* otherwise hydrogen-covered silicon (001)-(2×1) surface, reaction P(SiH3)3(g) → P(SiH3)2* + SiH3* (dissociative adsorption) at the two atoms of one dimer (bare Si and bare Si), in-plane supercell area 2.36 nm²: transition-state theory on RPBE//r2SCAN+rVV10 (remark: r2SCAN+rVV10 missed its lab check on barriers) log10 of the rate of crossing the barrier in s⁻¹ (from the gas at 1 Torr, per free site, 1000 °C) 0.3, log10 of the rate constant of crossing the barrier in s⁻¹ (from the adsorbed state, 400 °C) 11.8
* amorphous SiO2 with 4.1 OH per nm², etch step (*O)3SiF + H(g) → (*O)2SiF• + *OH (H• breaking the Si-O back bond, from the O side), at a site where one Si atom starts bonded to F at 1.58, O at 1.60, O at 1.61, O at 1.63 Å, 1.45 nm² cell: transition-state theory on r2SCAN+rVV10 (remark: this method missed its lab check on barriers; one patch of a glass that a learned potential made; one site of one small amorphous model; semilocal DFT tends to lower or remove radicals' barriers; the reference surface relaxed to a lower form; the surface is metastable, as it has a lower form) log10 of the rate of crossing the barrier in s⁻¹ (from the gas at 1 Torr, per free site, 25 °C) -17.5, log10 of the rate of crossing the barrier in s⁻¹ (from the gas at 1 Torr, per free site, 250 °C) -7.7, log10 of the rate of crossing the barrier in s⁻¹ (from the gas at 1 Torr, per free site, 600 °C) -2.4
* bare amorphous HfO2, etch step CHF3(g) → CF2 (near the surface, with no covalent bond to it) + F (on 1 Hf) + H (on 1 O) (CHF3 breaking its C-F bond), 1.19 nm² cell: transition-state theory on RPBE//r2SCAN+rVV10 (remark: not checked against measurements; one patch of a glass that a learned potential made) log10 of the rate of crossing the barrier in s⁻¹ (from the gas at 1 Torr, per free site, 250 °C) -1.4, log10 of the rate of crossing the barrier in s⁻¹ (from the gas at 1 Torr, per free site, 600 °C) 0.2, log10 of the rate constant of crossing the barrier in s⁻¹ (from the adsorbed state, 25 °C) 5.3, log10 of the rate constant of crossing the barrier in s⁻¹ (from the adsorbed state, 250 °C) 8.5
* Ge(100)-(2×1):H with one H per dimer atom, etch step (*Ge)2(*GeH)GeF + HCl(g) → (*Ge)(*GeH)GeClF + *GeH (HCl breaking the Ge-Ge back bond), A_cell = 1.28 nm²: transition-state theory on HSE06-D3(BJ)//r2SCAN+rVV10 with a ωB97M-V cluster correction (remark: r2SCAN+rVV10 missed its lab check on barriers) log10 of the rate of crossing the barrier in s⁻¹ (from the gas at 1 Torr, per free site, 25 °C) -19.3, log10 of the rate of crossing the barrier in s⁻¹ (from the gas at 1 Torr, per free site, 250 °C) -9.7, log10 of the rate of crossing the barrier in s⁻¹ (from the gas at 1 Torr, per free site, 600 °C) -4.5, log10 of the rate constant of crossing the barrier in s⁻¹ (from the adsorbed state, 25 °C) -16.0, log10 of the rate constant of crossing the barrier in s⁻¹ (from the adsorbed state, 250 °C) -3.7, log10 of the rate constant of crossing the barrier in s⁻¹ (from the adsorbed state, 600 °C) 2.8